Simulation summary

DFT-PBE run on Ga2Al2SbAs3 (R3m) finished: B0 = 59 GPa